Computed values

1. SnSi<sub>5</sub> (I-4m2, tetragonal), P = 3 GPa: SCAN0 calculated electronic band gap 1.68 eV